First-principles data

According to HSE06 hybrid DFT, an Al atom (bonded to 4 N at 1.80 to 1.95 Å; 3.7 Å from the defect's centre; 1.4 Å into the Al0.25Ga0.75N from the interface at the N face (000-1) of Al0.25Ga0.75N) at interstitial H (charge -1; 4.6 Å into the Al0.25Ga0.75N from the interface at the N face (000-1) of Al0.25Ga0.75N) in a stack of slab of Al0.25Ga0.75N with Si3N4-covered polar faces (remark: one small model of the interface) has an IAO partial charge on Al in the ground state of 1.08 e.
At the HSE06 hybrid DFT level, an Al atom (bonded to 5 O at 1.74 to 2.03 Å; 3.8 Å from the defect's centre; 1.4 Å into the amorphous Al2O3 from the interface) at an O vacancy with 2 N in place of 2 O beside it (charge +4; 0.9 Å into the amorphous Al2O3 from the interface) in a stack of bixbyite-In2O3(001)/a-Al2O3 heterostructure (remark: one small model of the interface; includes a wider rearrangement of the stack; atoms move off their sites) shows an IAO partial charge on Al in the ground state of 1.31 e.
According to HSE06 hybrid DFT, an Al atom (bonded to 5 O at 1.84 to 2.12 Å and 1 As at 2.73 Å; bonded to the added O; 1.4 Å into the amorphous Al2O3 from the interface) at an As dangling bond (backed by one Al, one Ga and one In) with added OH (charge -1; spin moment 1 μB; 0.1 Å into the In0.5Ga0.5As from the interface) in a stack of As-terminated In0.5Ga0.5As(001) capped with Al2O3 (remark: one small model of the interface; the alloy is an ordered stand-in; the passivant doesn't stay bonded at the defect; the defect has rebonded away from its first site) has an IAO partial charge on Al in the ground state of 1.13 e.
At the HSE06 hybrid DFT level, an Al atom (bonded to 4 O at 1.74 to 1.83 Å; 2.9 Å from the defect's centre; 1.7 Å into the amorphous Al2O3 from the interface) at an O vacancy (charge +2; 0.9 Å into the amorphous Al2O3 from the interface) in a stack of bilayer of a-ZrO2 on top of a-Al2O3 (remark: one small model of the interface; includes a wider rearrangement of the stack; atoms move off their sites) shows an IAO partial charge on Al in the ground state of 1.35 e.